First-principles data

rev-vdW-DF2 gives CH2C(O)CH2O(a) → CH2C(O)CHO(a) + H(a) on the Cu(111) facet (remark: this method missed its lab check) an Ea from the adsorbed reactant of 1.01 eV. rev-vdW-DF2 gives the SiBr2CH3* fragmentation step giving CH3* + SiBr2* on an Mo(110) slab (remark: this method missed its lab check; the path may rise further; only an estimate, as no saddle converged; further bonds break past the saddle) an Ea from the adsorbed reactant of 0.14 eV. r2SCAN-D4/SMD//B3LYP-D4 with no outer waters gives the complexation equilibrium [InCl(H2O)5]²⁺ + Cl⁻ ⇌ [InCl2(H2O)4]⁺ + H2O in water (remark: the same calculation in ωB97M-V/SMD missed its lab check; the method's mean absolute error on like measurements is 8.8 log units) a log₁₀ K_bind (25 °C) of 12.8. r2SCAN+rVV10 predicts that the polar Pca2₁ phase of ZrO2 with 3.12 cat.% Lu and 3.12 cat.% Ta (zero stress, single Zr30LuTaO64 SQS, homogeneous polarization switching via the tetragonal phase) has a mean anion displacement between the two polarization states, relative to the cations of 0.575 Å and a path-averaged effective charge of an anion of -1.97 e. r2SCAN+rVV10 gives the reaction Si-O + HF → Si-F + H-O of one molecule with one Si-O bond in low-density amorphous form of SiO2 (at one 1.63 Å bond picked for a low product, with the attacked Si bonded to 4 O, and the leaving O to 2 Si at an angle of 160° to the bond, before the molecule comes) (remark: the glass is a bond-switching model) a Bader atomic charge Q of the attacked silicon centre of 3.26 e and a net atomic charge of the leaving O from Bader analysis of -1.64 e. r²SCAN gives N on O's site in amorphous Ga-Zn oxide (Ga:Zn = 1:5) (at an O site originally bonded to Ga at 1.80 Å, Ga at 1.82 Å, Zn at 1.96 Å, Fermi level at the conduction band minimum, against ½N2 and ½O2) (remark: a learned potential made the glass; not checked against measurements, and a related check on crystals missed; one site in one model) an energy of formation for charge state -1 of 4.17 eV. HSE06 on r2SCAN geometries predicts that Al interstitial in a-Sc2O3 (q = +3 e, averaged over the simulation cells) (remark: not checked against measurements; a learned potential made the glass; a lower path may be missing) has an energy barrier to migrate 10 Å from the most stable site of 3.87 eV. ωB97M-V//PBE0-D3(BJ) gives the gas-phase reaction ZrCl3(acac) → ZrCl2(acac) + Cl (acac: acetylacetonato) (remark: not checked against measurements) a bond dissociation enthalpy (BDE) at 298 K of 418.6 kJ/mol, a reaction Gibbs energy, ΔrG, at T = 298 K and p = 1 bar of 383 kJ/mol, a reaction Gibbs energy, ΔrG, at T = 500 K and p = 1 bar of 356 kJ/mol and a reaction Gibbs energy, ΔrG, at T = 700 K and p = 1 bar of 330 kJ/mol. r²SCAN gives a H(i)-C(i) pair in 4H-silicon carbide (4H polytype, charge 0, Cs symmetry, local vibrational mode: the 7th highest of 7, in a phonon gap) a proportion of the vibrational mode's kinetic energy localised on the carbon of the defect of 0.32, a mode KE fraction on one Si at 1.81 Å from defect C (higher of 2 values) of 0.11, a mode KE fraction on one Si at 1.81 Å from defect C (lower of 2 values) of 0.11, a fractional contribution to the mode kinetic energy from one C neighbor 1.40 Å from the defect's C of 0.10, a mode kinetic energy fraction on the larger contributor of 2 nearby Si atoms of 0.10 and a fractional contribution of a nearby silicon atom to the kinetic energy of the mode (lesser of 2 such contributions) of 0.03. r2SCAN+rVV10 predicts that polar orthorhombic (Pca21) HfO2 (coherently strained (101) film, 0% biaxial, single ferroelectric domain, 1-axis long, 3-axis parallel to the fluorite-referenced polarization) (remark: not checked against measurements) has an e33 of -1.40 C/m², an e31 of -1.56 C/m², an e32 of -1.44 C/m², an e15 of -0.23 C/m² and an e24 of 0.64 C/m². LAK gives Y_Zr in a stack of (010)-oriented m-ZrO2 between (001)-oriented TiN electrodes with an O excess of 5.5 nm⁻² (2.9 Å from the outermost electrode plane at interface 1, site bonded to 7 O, 9.2×10¹³ cm⁻²) (remark: one site in one model; only its sign was checked against measurements) a ΔΦB,n (> 0 when the effective work function increases) of 0.12 eV. r²SCAN gives aluminum–zirconium divacancy in zirconium trialuminide (Al3Zr) in Pm-3m, No. 221 (remark: this method missed its lab check on diffusion in compounds; a lower path may exist) an activation barrier for hopping of 2.45 eV, a diffusion activation energy Q, E_f + Em, stoichiometric composition at 300 °C of 3.81 eV and a diffusion barrier with the lowest metastable state along the pathway as the energy zero of 2.32 eV. LAK on r2SCAN geometries gives InGaZnO4 (R3m) with Ta on 6.25% of the Ga sites (7.7×10²⁰ cm⁻³) (crystal with Ga and Zn in separate layers, periodic array of neutral dopants, at the undoped r2SCAN lattice, no spin-orbit coupling) (remark: the same calculation in HSE06 missed its lab check) a calculated doping-induced change in the separation of the host-like conduction and valence band edges of 0.031 eV. LAK on r2SCAN geometries gives an O atom (bonded to 3 In; 3.33 Å from the defect) at interstitial H (charge -1; as H on metal; nearest metals Zn at 1.7 Å, In at 1.9 Å, In at 3.0 Å, In at 3.3 Å and Ga at 3.4 Å) in amorphous oxide with a metal composition of In:Ga:Zn = 3:1:1 (remark: such values missed their lab check; a learned potential made the glass; usually not the lowest form at this charge) a C_Q(¹⁷O) of 5.28 MHz. DD-PBE0 gives N on O's site in amorphous In-Ga-Zn oxide (In:Ga:Zn = 2:1:1) (at an O site originally bonded to In at 2.10 Å, In at 2.17 Å, In at 2.19 Å, In at 2.38 Å) (remark: a learned potential made the glass; not checked against measurements, and a related check on crystals missed; a single hole may be bound too weakly; one site in one model; includes a lasting rearrangement of the glass) an Ec − ε(0/+1) of 1.36 eV and an ε(0/+1) − Ev of 1.95 eV. r2SCAN+rVV10 predicts that the reaction Zr* + 4 F* + 2 HCl(g) → Zr vacancy + ZrF2Cl2(g) + 2 HF(g) at a top Zr atom (originally bonded to 6 F) on β-ZrF4 (100) surface (in-plane supercell area: 1.54 nm2) (remark: this method missed its lab check on which materials etch) has a ΔE_overall per atom removed of 3.84 eV. harmonic transition-state theory on rev-vdW-DF2 predicts that the reaction CHNH2* → CHNH* + H* on Co/Si-terminated CoSi2(110) (remark: this method missed its lab check on barriers) has a log10(k1/s⁻¹), forward step, T = 200 °C of 5.3, a log10(k1/s⁻¹), forward step, T = 300 °C of 6.7, a log10(k1/s⁻¹), forward step, T = 400 °C of 7.6 and a log10(k_rev/s⁻¹) at 300 °C, per site at unit coverages of 4.5. LAK on r2SCAN geometries gives a Ga atom (bonded to 4 O; 3.42 Å from the defect) (the lower in coupling of 2 such) at interstitial H (charge +1; as a hydroxyl; nearest metals Ga at 2.3 Å, Zn at 2.6 Å, Zn at 2.7 Å, Ga at 2.9 Å and In at 3.1 Å) in low-density a-InGaZnO4 (ρ = 5.53 g/cm³) (remark: such values missed their lab check; a learned potential made the glass) a ⁷¹Ga NMR quadrupolar coupling parameter C_Q of -12.8 MHz. HSE predicts that oxygen vacancy in Pt(111)/amorphous HfO2/Pt(111) capacitor stack (in a-HfO2, 7.9 Å from the outermost atomic plane of the electrode at interface 2, coordinated by 3 Hf, 9.9×10¹³ cm⁻²) (remark: one site in one model; includes a wider rearrangement of the stack; a lone defect's would differ; run without spin; not checked against measurements) has an E_f at the electrode's EF (O2 molecule reference) of 3.40 eV, a scavenging energy for moving this site's O to an interstitial site inside the electrode (negative = favourable) of 4.36 eV and an interface segregation energy of O from this site, nearer interface (negative if favourable) of 2.21 eV. HSE gives Li on Mg's site in MgO in Fm-3m (in its lowest form at each charge) (remark: the supercell may bias an open shell's anisotropy; it may have changed its form; not checked against measurements) an ε(+1/0) − E_VBM at +2% (001) biaxial strain, lowest-energy orientation of 0.063 eV. ωB97M-V//ωB97X-D3(BJ) predicts that the gas-phase dissociation Ru(MeCp)(NH2) → Ru(NH2) + MeCp (remark: not checked against measurements) has a D_0 of 4.38 eV. transition-state theory on rev-vdW-DF2//r2SCAN+rVV10 predicts that the reaction [C4H4N]* + MoCl5 → Cl* + [C4H4N]MoCl4 at a full inhibitor layer of pyrrole (bound by pyrrole + OH* → C4H4N* + H2O; 2.7 per nm²), less one molecule per cell, on amorphous Al2O3 film surface with an areal OH density of 7.2/nm² (cell footprint 1.11 nm², gas pressure set to 10 Pa) (remark: not checked against measurements; from a constrained structure, not a true saddle; in the adsorbed product the ligand only bridges to the surface; one patch of a glass that a learned potential made; the slab has a lower form; with estimated vibrations) has a decadic logarithm of the reverse reaction rate constant, k in s⁻¹, at 400 °C of 11.5. PBEsol ΔSCF on r2SCAN geometries predicts that an O atom (bonded to 2 Si at 1.62 to 1.64 Å with an angle of 130°; 4.7 Å into the amorphous SiO2 from the electrode's outer plane) in a stack of amorphous SiO2 capacitor with W(110) electrodes and 1.8 excess O atoms per nm² (remark: atoms' shifts narrowly missed their lab check; one small model of the interface; the stack has a lower, rebuilt form; the shift's zero is unsure by a few tenths of an eV) has an O 1s peak shift toward higher binding energy from the average position in a-SiO2 at 3 to 5.5 Å from the metal surface of 0.07 eV, an initial-state shift of the oxygen 1s binding energy from its average in the amorphous SiO2 at distances of 3 to 5.5 Å from the metal of -0.13 eV and an O 1s binding-energy shift due to final-state effects (reference: average line in amorphous SiO2, 3 to 5.5 Å from the metal) of 0.20 eV. GGA-PBEsol gives ZrO2 (polar orthorhombic Pca2₁) doped with Gd on 6.25% of the cation sublattice and charge-balanced by vacancies on 1.56% of O sites ((001)-oriented film at +2% epitaxial strain, biaxial, one Zr30Gd2O63 special quasirandom structure, uniform switching through the Pbcm phase, oxygen ions passing through the cation planes) (remark: not checked against measurements) a polarization switching barrier of 152.2 meV per formula unit, an energy offset of the reversed-polarization state from the starting state, without dopant migration of 12.4 meV per formula unit and a half of the polarisation reversal 2P_s along the c-axis of 69.2 μC/cm². RPBE//r2SCAN+rVV10 gives the reaction H(surface) + 1/2 Cl2(g) → Cl(surface) + 1/2 H2(g) on Si(110) with top-site H termination (one H per top Si atom) and 0.8 Cl per nm² substituted for H (in-plane supercell area: 1.25 nm2) (remark: r2SCAN+rVV10 missed its lab check on metals) a mean ΔE_rxn from zero up to this coverage of -1.46 eV. HISS predicts that O vacancy with 2 added H atoms near the amorphous HfO2/amorphous InGa3Zn2O8 interface (1.4 Å into the a-InGa3Zn2O8 from interface 1) (remark: one site in one model; the glass itself may hold the carrier; the passivant doesn't stay bonded at the defect; includes a wider rearrangement of the stack; the same calculation in HSE06 missed its lab check) has a trap energy ET − EV for the +4/+2 transition, with respect to the a-InGa3Zn2O8 valence band of 3.64 eV. RPBE//rev-vdW-DF2 gives the elementary step cyclo-CH(SiI3)CHCHCHCH* → (Cp)* + SiI3* on the Si termination of PtSi(011) (cell axes b < a < c) an Ea from the adsorbed reactant of 1.21 eV and a transition-state energy relative to the gas-phase reactant of 0.39 eV. a collision-limit estimate on ωB97M-V//PBE0-D3(BJ) predicts that the gas-phase reaction InMe2(NMe2) → InMe2 + NMe2 (remark: not checked against measurements) has a log10 of an upper bound on the high-pressure rate constant in s⁻¹ at 200 °C of -9.4, a log10 of an upper bound on the high-pressure rate constant in s⁻¹ at 300 °C of -4.3 and a log10 of an upper bound on the high-pressure rate constant in s⁻¹ at 400 °C of -0.7. LC-ωPBE gives a Si dangling bond back-bonded to three O atoms near the SiO2/Si(110) interface (4.3 Å into the amorphous SiO2 from interface 2, total charge 0, reaction: Si• + HF → Si-F + H) (remark: one path at one site in one model; the released atom ends up bonded, not free; may include a change elsewhere in the stack; the reactants have a lower arrangement; not checked against measurements) a ΔEIS vs. DB⁰ + HF(g) of 0.25 eV. GGA-PBEsol gives Te-substituted anatase TiO2 (4 Te on Ti sites per 8 formula units) (one quasirandom arrangement, vanishing stress tensor, sp. gr. P1, ideal anatase crystal axes labeled so that a ≤ b) (remark: not checked against measurements; the anatase cell is partly reconstructed; functionals give different forms of the anatase cell; the cell is polar, so this may be a frozen ferroelectric's response; includes local shifts around the defects) a P_ionic from formal oxidation states of 28.6 μC/cm². rev-vdW-DF2 predicts that the reaction N2* → 2 N* on Ru/Si-terminated CsCl-type RuSi(110) (remark: a much lower path may exist) has a dTS(N–N) of the breaking bond of 1.84 Å, a TS imaginary mode frequency with a frozen slab (absolute value) of 499 cm⁻¹, a net atomic Bader charges summed over the adsorbate in the transition state of -2.22 e and a zero-point energy contribution to the forward activation barrier of -0.06 eV. transition-state theory on r2SCAN+rVV10 predicts that the reaction Hf(NMe2)4 → C8H23HfN4* + H* (by C-H scission; Hf(NMe2)4 = tetrakis(dimethylamido)hafnium) at a full inhibitor layer of 2,2,6,6-tetramethyl-3,5-heptanedione (enol) (bound by Hthd → C11H19O2* + ½ H2; 1.3 per nm²) on clean W(110) (cell footprint 1.48 nm², gas pressure set to 10 Pa) (remark: not checked against measurements; with estimated vibrations) has an Arrhenius activation energy Ea with the adsorbed state as initial state, T = 250 °C of 0.94 eV, a log10 of the first-order pre-exponential factor for reaction of the adsorbed species in s⁻¹ at 250 °C of 8.5, a decadic logarithm of the rate coefficient in s⁻¹ for reaction out of the adsorbed state at 250 °C of -0.5 and a log10 of the fraction of impinging molecules that react at 250 °C of -11.8.